Task: estimate the HISS result for YZrAs in I4/mmm.
Answer: near-Fermi-level density of states (DOS, window half-width ≈ 0.2 eV) 0.764 states/eV per atom

Q: What does r2SCAN+rVV10 give for MoOI4 in P1?
A: The near-Fermi-level density of states (DOS, window half-width ≈ 0.4 eV) is 0.497 states/eV per atom.

Task: estimate the DFT-PBEsol result for the (010) surface of Y2Au in Pnma (14.7 Å film).
Answer: surface energy γ 1.20 J m⁻²

Q: What does hybrid DFT (HSE06) give for La substituting for Y (La_Y) (14-fold site) in Y₅Pd₄In in P4/mmm (1 in 20)?
A: The near-Fermi-level density of states (DOS, window half-width ≈ 0.4 eV) is 0.513 states/eV per atom.

Q: What does DFT (r2SCAN) give for the (101̄0) face of NbTi₂C₃ in P3̄m1 (13.3 Å film)?
A: The surface energy γ is 3.79 J m⁻².

Q: What does BLYP give for Ti substituting for Ta (Ti_Ta) (10-fold site) in ditantalum silicide in Pnma (1 in 16) (remark: doubtful: it includes the strain energy of another functional's geometry)?
A: The ΔE_sub is -0.49 eV.

Task: estimate the mBEEF result for the (010) face of Li₂TlCl₃ in Immm (12.8 Å film).
Answer: calculated Eg 4.09 eV

Q: What does MACE-MPA-0 (machine-learned potential) give for Sc6FeZn5 in Immm (remark: without LO-TO splitting)?
A: The highest Γ-point phonon frequency is 204 1/cm.

Q: What does DFT (r2SCAN) give for zinc-blende aluminium phosphide in F4̄3m?
A: The polycrystalline longitudinal sound velocity is 8.251 km s⁻¹, the polycrystalline transverse sound velocity is 4.695 km s⁻¹ and the θD from the mean sound velocity is 567.2 K.
In experiments on AlP (F-43m), the Debye temperature is 687 K (300 K).

Task: estimate the N12 result for a neutral vanadium-on-Li antisite in Li₂BaMnV₂O₈ in P3̄ (42-atom cell, from the pure elements) (remark: doubtful: it includes the strain energy of another functional's geometry).
Answer: ΔEf 2.70 eV

Q: What does hybrid DFT (HSE06) give for the (110) face of TaW₂Mo in P4mm (4.5 Å film)?
A: The near-Fermi-level density of states (DOS, window half-width ≈ 0.2 eV) is 0.886 states/eV per atom.

Task: estimate the optB88-vdW result for the (001) face of NaLiZnSe₂ in C2/m (7.9 Å film).
Answer: EA 2.94 eV

Task: estimate the DFT (r2SCAN) result for Sb substituting for Sn (Sb_Sn) (next to 6 Au, 2 In and 2 Pd) in PdAu₄InSn₂ in Pm (1 in 8).
Answer: near-Fermi-level density of states (DOS, window half-width ≈ 0.4 eV) 0.315 states/eV per atom

Task: estimate the DFT-PBEsol result for K substituting for Ba (14-fold site) in Ba5P4 in Cmce (1 in 20).
Answer: ΔE_sub 1.31 eV

Q: What does r2SCAN-L give for Ti substituting for Ge (Ti_Ge) in magnesium metagermanate ilmenite (1 in 8) (remark: doubtful: it includes the strain energy of another functional's geometry)?
A: The ΔE_sub is -4.28 eV.

Q: What does hybrid DFT (HSE06) give for the (101̄0) face of BaNiGa₂ in R3̄m (7.2 Å film)?
A: The calculated Eg is 0.00 eV.

Q: What does hybrid DFT (HSE06) give for the (010) face of Ba₂SrTaO₆ in C2/m (12.1 Å film)?
A: The vacuum work function is 5.83 eV.

Task: estimate the vdW-DF2 result for CeCuOS in P4/nmm.
Answer: largest on-site spin moment 0.907 Bohr magnetons

Task: estimate the PET-MAD-S 1.6 (machine-learned potential) result for Ge3SeTe2 in P3m1.
Answer: lowest zone-center optical phonon frequency (negative if imaginary) 50.63 1/cm

Task: estimate the HSE06+D3(BJ) result for FeNiTe in P3̄m1.
Answer: magnetic moment per atom 1.26 μB per atom

Task: estimate the DFT-PBEsol result for Y2ScZr3N6 in C2/m (remark: without LO-TO splitting).
Answer: highest Γ-point phonon frequency 569 1/cm

Q: What does DFT-PBEsol give for AgSb₃ in R3̄m?
A: The near-Fermi-level density of states (DOS, window half-width ≈ 0.2 eV) is 0.491 states/eV per atom and the ⟨vF⟩ is 10.31 10⁵ m/s.

Task: estimate the DFT-PBEsol result for the (001) surface of Ga-III in I4/mmm (11.2 Å film) (remark: doubtful).
Answer: near-Fermi-level density of states (DOS, window half-width ≈ 0.2 eV) 0.324 states/eV per atom

Q: What does PET-OMAD-S (machine-learned potential) give for the (010) surface of Sn2Si5C in Cm (9.6 Å film)?
A: The surface energy γ is 1.13 J m⁻².